{"compound": "Mg3TiPd12", "space_group": "P4/mmm, #123", "method": "r²SCAN", "colour CIELAB (L*)": 83, "colour CIELAB (a*)": 1, "colour CIELAB (b*)": 4, "colour CIELAB (C*)": 4}
{"compound": "Y2Pt3AuSi4", "space_group": "P-4m2, #115", "method": "r²SCAN", "colour CIELAB (L*)": 70, "colour CIELAB (a*)": 6, "colour CIELAB (b*)": 1, "colour CIELAB (C*)": 7}
{"compound": "NiRh2Zn8", "space_group": "Immm, #71", "method": "r²SCAN", "colour CIELAB (L*)": 81, "colour CIELAB (a*)": -2, "colour CIELAB (b*)": 10, "colour CIELAB (C*)": 11}
{"compound": "ReTc2N", "space_group": "P-6m2", "method": "r²SCAN", "colour CIELAB (L*)": 79, "colour CIELAB (a*)": 1, "colour CIELAB (b*)": 0.00, "colour CIELAB (C*)": 1}
{"compound": "TiVMo2", "space_group": "F-43m", "method": "r²SCAN", "colour CIELAB (L*)": 80, "colour CIELAB (a*)": -1, "colour CIELAB (b*)": 1, "colour CIELAB (C*)": 2}
{"compound": "TaNi9Al2", "space_group": "P4/mmm, #123", "method": "r²SCAN", "colour CIELAB (L*)": 83, "colour CIELAB (a*)": 2, "colour CIELAB (b*)": 4, "colour CIELAB (C*)": 4}
{"compound": "ScHfFe2", "space_group": "Fm-3m", "method": "r²SCAN", "colour CIELAB (L*)": 79, "colour CIELAB (a*)": 2, "colour CIELAB (b*)": 11, "colour CIELAB (C*)": 11}
{"compound": "Y2AgZn4Ga3", "space_group": "P-4m2", "method": "r²SCAN", "colour CIELAB (L*)": 76, "colour CIELAB (a*)": 0.00, "colour CIELAB (b*)": 0.00, "colour CIELAB (C*)": 0.00}
{"compound": "HfTiAs2", "space_group": "P6_3mc, #186", "method": "r²SCAN", "colour CIELAB (L*)": 74, "colour CIELAB (a*)": 0.00, "colour CIELAB (b*)": 6, "colour CIELAB (C*)": 6}
{"compound": "Ti4CrPd3", "space_group": "P4/mmm, #123", "method": "r²SCAN", "colour CIELAB (L*)": 76, "colour CIELAB (a*)": 3, "colour CIELAB (b*)": 3, "colour CIELAB (C*)": 4}
{"compound": "MnRh3Ge2", "space_group": "P6_3/mmc, #194", "method": "r²SCAN", "colour CIELAB (L*)": 77, "colour CIELAB (a*)": 3, "colour CIELAB (b*)": 5, "colour CIELAB (C*)": 6}
{"compound": "BaFe3Ge2", "space_group": "P6_3/mmc, #194", "method": "r²SCAN", "colour CIELAB (L*)": 74, "colour CIELAB (a*)": 3, "colour CIELAB (b*)": 7, "colour CIELAB (C*)": 7}
{"compound": "CaMg5In6", "space_group": "Immm, #71", "method": "r²SCAN", "colour CIELAB (L*)": 90, "colour CIELAB (a*)": 1, "colour CIELAB (b*)": 0.00, "colour CIELAB (C*)": 1}
{"compound": "Ti4VB6", "space_group": "Cmmm, #65", "method": "r²SCAN", "colour CIELAB (L*)": 74, "colour CIELAB (a*)": 3, "colour CIELAB (b*)": 3, "colour CIELAB (C*)": 4}
{"compound": "TiTaN2", "space_group": "P4/mmm, #123", "method": "r²SCAN", "colour CIELAB (L*)": 95, "colour CIELAB (a*)": 0.00, "colour CIELAB (b*)": 8, "colour CIELAB (C*)": 8}
{"compound": "Sr2Ag2Al3", "space_group": "C2/m, #12", "method": "r²SCAN", "colour CIELAB (L*)": 79, "colour CIELAB (a*)": 3, "colour CIELAB (b*)": 2, "colour CIELAB (C*)": 3}
{"compound": "Sc3RuIr2", "space_group": "P-3m1, #164", "method": "r²SCAN", "colour CIELAB (L*)": 74, "colour CIELAB (a*)": 7, "colour CIELAB (b*)": 13, "colour CIELAB (C*)": 14}
{"compound": "CaYZnIn", "space_group": "P4mm, #99", "method": "r²SCAN", "colour CIELAB (L*)": 79, "colour CIELAB (a*)": 0.00, "colour CIELAB (b*)": -4, "colour CIELAB (C*)": 4}
{"compound": "Mg5In2Sn", "space_group": "I4/mmm", "method": "r²SCAN", "colour CIELAB (L*)": 92, "colour CIELAB (a*)": -1, "colour CIELAB (b*)": -1, "colour CIELAB (C*)": 1}
{"compound": "Ag2In4Ga", "space_group": "C2/m, #12", "method": "r²SCAN", "colour CIELAB (L*)": 92, "colour CIELAB (a*)": 0.00, "colour CIELAB (b*)": 1, "colour CIELAB (C*)": 1}
{"compound": "Yb3Ag2Al7", "space_group": "R-3m, #166", "method": "r²SCAN", "colour CIELAB (L*)": 81, "colour CIELAB (a*)": 0.00, "colour CIELAB (b*)": -1, "colour CIELAB (C*)": 1}
{"compound": "Cu3TeS2", "space_group": "C2/m, #12", "method": "r²SCAN", "colour CIELAB (L*)": 68, "colour CIELAB (a*)": -3, "colour CIELAB (b*)": 13, "colour CIELAB (C*)": 13}
{"compound": "GdNi3", "space_group": "R-3m, #166", "method": "r²SCAN", "colour CIELAB (L*)": 82, "colour CIELAB (a*)": 0.00, "colour CIELAB (b*)": 4, "colour CIELAB (C*)": 4}
{"compound": "Pt3Au3Te8", "space_group": "R-3m", "method": "r²SCAN+rVV10", "colour CIELAB (L*)": 73, "colour CIELAB (a*)": 0.00, "colour CIELAB (b*)": -3, "colour CIELAB (C*)": 3}